DFT results

With LDA on r2SCAN geometries, we obtain for slip by 1/2[1-10] on the (111) plane in gallium(III) phosphide (space group F-43m) (glide-set slip) (remark: not checked against measurements) an unstable stacking-fault energy, also relaxed sideways of 1479 mJ/m².

With r2SCAN, we obtain for the (10-12)[1-210] symmetric tilt grain boundary in hcp Ru (pulled along its normal at 0 K with the lateral lattice held, 32-site bicrystal 2.7 Å across at its narrowest with boundaries 13 Å apart, 450 eV cutoff, strain counted from the clean bicrystal's length) a distance between the Ru-Ru neighbours that the load stretches most (at the highest stress) of 3.57 Å, a radius of the largest void, to the nearest nucleus (at the highest stress) of 1.9 Å and a largest lateral slip between neighbouring atoms (at the highest stress) of 0.2 Å.

Calculations on an O atom (neighbours Ga at 1.80 Å (which has 4 O), Zn at 1.88 Å (4 O), Zn at 1.93 Å (5 O)) in a-Ga-Zn-O (cation ratio Ga:Zn = 1:2) (quenched, defect-free, sample ID 2) with r2SCAN ΔSCF (remark: not checked against measurements; a learned potential made the glass) yield an EB(O 1s) − ⟨EB(O 1s, defect-free film)⟩ of -0.45 eV.

Calculations on a Sb substitutional on Al (SbAl) in ordered Ga₀.₁₂₅Al₀.₈₇₅N (space group Cm) (ordered compound, not a random alloy, Wyckoff site 4b, 4 × N at d_avg = 1.89 Å) with DD-RSH-CAM yield a nearest-neighbour Sb–N distance, charge state +2 of 1.96 Å, an off-center distance of the Sb dopant, charge state +2 of 0.01 Å, a nearest-neighbour Sb–N distance, charge state +1 of 2.03 Å, an off-center distance of the Sb dopant, charge state +1 of 0.16 Å, a nearest-neighbour Sb–N distance, charge state 0 of 2.05 Å and an off-center distance of the Sb dopant, charge state 0 of 0.07 Å.

Calculations on non-resonant production of the fragment ion pair Ru⁺ + NH₂⁻ by electron impact on gaseous Ru(NH₂) with r2SCAN-D4//ωB97X-D3(BJ) (remark: not checked against measurements; an atom's spin-orbit lowering may be too small) yield a reaction threshold energy from thermochemistry at 0 K of 9.67 eV.

Calculations on hydrogen interstitial close to the amorphous HfO₂/amorphous In₂O₃ interface (depth of 2.1 Å in amorphous In₂O₃ from interface 2, 1 O neighbor(s) in charge state +1, 1 In neighbor(s) in charge state -1) with HSE06 (remark: one site in one model) yield a net spin polarization N↑ − N↓ in charge state +1 of 0.00 μB, a shortest bond distance from the H atom, to a neighbouring O, charge state +1 of 0.971 Å and a q_IAO(H), charge state +1 of 0.38 e.

Calculations on the reaction GaCl3(g) → GaCl2* + Cl* (dissociative adsorption; GaCl2 goes to the Ga atom and Cl to the As atom) at a threefold atom at the trench's edge and the dimer atom that it bears (bare Ga and bare As) on clean GaAs(001)-β2(2×4) (2.55 nm² cell) with r2SCAN+rVV10 (remark: this method missed its lab check on barriers; one fragment hasn't reached its own site; other bonds change too) yield an energy barrier of the reverse step of 0.07 eV.

With r2SCAN + dilute-defect thermodynamics, we obtain for Mo vacancy in Mo5Si3 (space group I4/mcm) (the 16k Mo site) (remark: not checked against measurements) an effective defect formation energy in the stoichiometric compound at low temperature of 1.87 eV.

Calculations on the elementary step Ta(HF)(NH)F₃(ad) → Ta(NH)F₃(ad) + HF(ad) on ε-TaN(10-11) terminated by N atoms with rev-vdW-DF2 (remark: a reactant or product has no intact minimum) yield a tantalum-fluorine distance in the activated complex (bond being broken) of 3.00 Å, an abs(ν_imag) at the TS, rigid slab of 93 cm-1, a net Bader charge of the adsorbate at the transition state of -0.97 e and a zero-point energy correction to the forward activation energy of -0.04 eV.

Calculations on polar orthorhombic (Pca21) ZrO2 with Sn on 25% of the cation sites (stress-free, one quasi-random Zr24Sn8O64 cell, uniform polarization reversal with oxygen crossing the cation planes, through Pbcm) with r2SCAN (remark: the same calculation in r2SCAN+rVV10 missed its lab check; real films switch at far lower fields) yield an intrinsic coercive field from the maximum slope of the switching path, forward of 14.2 MV/cm and an Ec,int from the path's maximum slope, backward direction of 13.9 MV/cm.

Calculations on an O atom (bonded to 3 In and 1 Ga; 3.62 Å from the defect) at interstitial H (charge +1; as a hydroxyl; nearest metals In at 2.7 Å, Ga at 2.7 Å, In at 2.7 Å, In at 2.8 Å and In at 2.9 Å) in amorphous In-Ga-Zn oxide (In:Ga:Zn = 4:1:1) with LAK on r2SCAN geometries (remark: such values missed their lab check; a learned potential made the glass) yield a ¹⁷O quadrupolar coupling constant C_Q of -1.83 MHz.

Calculations on gaseous IrOBr2 (name: dibromooxoiridium) with PBE0-D3(BJ)//ωB97X-D3(BJ) (remark: not checked against measurements) yield a vertical ionization potential of 9.43 eV, an AIE of 9.29 eV, an EA_vert of 2.45 eV, an adiabatic electron affinity of 2.79 eV and an E(neutral) − E(anion) at the anion's equilibrium geometry of 3.33 eV.

With optB88-vdW//rev-vdW-DF2, we obtain for splitting of chemisorbed SiBr₃Cl into adsorbed SiBr₃ and a chlorine adatom on Si-terminated MoSi₂(112) with the tetragonal structure (remark: not checked against measurements) a ΔrE for separately adsorbed species of -1.54 eV.

Calculations on a 180° domain wall on the (010) plane of Pca2_1 ZrO₂ (with the tetragonal pattern kept and the polar layers in register) with r2SCAN (remark: not checked against measurements) yield a ΔP across the wall (O staying in its cation tetrahedron) of 103.1 μC cm⁻².

Calculations on RuO4 adsorbed on a full inhibitor layer of butanal (bound by butanal → C4H8O*; 0.9 per nm²) on a-Si₃N₄ surface bearing 4.3 NH₂ groups and 4.3 NH groups per nm² (1.16 nm² periodic slab model) with transition-state theory on optB88-vdW//r2SCAN+rVV10 (remark: not checked against measurements; one patch of a glass that a learned potential made; the slab has a lower form; with estimated vibrations) yield an Arrhenius E_des for intact molecular desorption at 250 °C of 0.71 eV, a base-10 logarithm of the rate constant for desorption of the intact molecule in s⁻¹ at 150 °C of 6.9, a base-10 logarithm of the rate constant for desorption of the intact molecule in s⁻¹ at 250 °C of 8.5 and a base-10 logarithm of the rate constant for desorption of the intact molecule in s⁻¹ at 350 °C of 9.6.

With r2SCAN-D4//ωB97X-D3(BJ), we obtain for the product-side complex on the gas-phase ligand-exchange pathway from HfF₄ + Si₂H₆ to HfHF₃ + SiH₃SiH₂F (singlet state) (remark: not checked against measurements) an enthalpy change from the free reactants at 298 K of 61.5 kJ mol⁻¹.